cubic Co-Rh-Ga-Al compound CoRhGaAl [No. 216] was studied in r2SCAN meta-GGA, where its shear modulus equals 86.7 GPa, its Young's modulus equals 225 GPa, its Poisson ratio equals 0.30, its density equals 8.50 g/cm³, its hydrostatic bulk modulus equals 188 GPa and its universal anisotropy index equals 0.66.

LaMgZn [P-62m] was studied in r2SCAN meta-GGA, where its shear modulus equals 21.6 GPa, its Young's modulus equals 55.8 GPa, its Poisson ratio equals 0.29, its density equals 5.01 g/cm³, its hydrostatic bulk modulus equals 44.5 GPa and its universal anisotropy index equals 0.65.

Within r2SCAN meta-GGA, trigonal Hf-Pt-Cu compound Hf3PtCu2 [No. 164] is found to have a shear modulus of 33.3 GPa, a Young's modulus of 93.1 GPa, a Poisson ratio of 0.40, a density of 13.7 g/cm³, a hydrostatic bulk modulus of 147 GPa and a universal anisotropy index of 1.8.

tetragonal Rh-Pt-Cu compound RhPt4Cu3 [No. 139] was studied in r2SCAN meta-GGA, where its shear modulus equals 80.9 GPa, its Young's modulus equals 217 GPa, its Poisson ratio equals 0.34, its density equals 16.2 g/cm³, its hydrostatic bulk modulus equals 229 GPa and its universal anisotropy index equals 0.71.

Within r2SCAN meta-GGA, orthorhombic Cu-Ga compound CuGa3 [No. 71] is found to have a shear modulus of 29.3 GPa, a Young's modulus of 78.3 GPa, a Poisson ratio of 0.34, a density of 6.80 g/cm³, a hydrostatic bulk modulus of 79.3 GPa and a universal anisotropy index of 0.64.

orthorhombic Pd-Ag-Zn compound Pd3Ag2Zn [No. 65] was studied in r2SCAN meta-GGA, where its shear modulus equals 38.2 GPa, its Young's modulus equals 105 GPa, its Poisson ratio equals 0.38, its density equals 10.8 g/cm³, its hydrostatic bulk modulus equals 142 GPa and its universal anisotropy index equals 6.0.

Within r2SCAN meta-GGA, half-Heusler HfRhBi is found to have a shear modulus of 56.8 GPa, a Young's modulus of 150 GPa, a Poisson ratio of 0.32, a density of 12.6 g/cm³, a hydrostatic bulk modulus of 139 GPa and a universal anisotropy index of 0.00.

Within r2SCAN meta-GGA, Hf4TiIn3 [P4/mmm] is found to have a shear modulus of 48.3 GPa, a Young's modulus of 126 GPa, a Poisson ratio of 0.30, a density of 10.9 g/cm³, a hydrostatic bulk modulus of 107 GPa and a universal anisotropy index of 1.9.

Within r2SCAN meta-GGA, CaSe2O5 [Pbcn] is found to have a shear modulus of 19.8 GPa, a Young's modulus of 51.8 GPa, a Poisson ratio of 0.31, a density of 3.53 g/cm³, a hydrostatic bulk modulus of 45.0 GPa and a universal anisotropy index of 1.3.

Within r2SCAN+U, orthorhombic magnesium manganese chromium oxide Mg14MnCrO16 [No. 47] is found to have a shear modulus of 118 GPa, a Young's modulus of 286 GPa, a Poisson ratio of 0.21, a density of 3.83 g/cm³, a hydrostatic bulk modulus of 165 GPa and a universal anisotropy index of 0.28.

tetragonal potassium sodium nickel oxide KNa2NiO2 [No. 139] was studied in r2SCAN meta-GGA, where its shear modulus equals 11.2 GPa, its Young's modulus equals 31.0 GPa, its Poisson ratio equals 0.39, its density equals 3.01 g/cm³, its hydrostatic bulk modulus equals 45.2 GPa and its universal anisotropy index equals 3.9.

Within r2SCAN meta-GGA, tetragonal nickel palladium aluminum arsenide Ni4PdAlAs [No. 123] is found to have a shear modulus of 87.4 GPa, a Young's modulus of 227 GPa, a Poisson ratio of 0.30, a density of 8.38 g/cm³, a hydrostatic bulk modulus of 186 GPa and a universal anisotropy index of 0.23.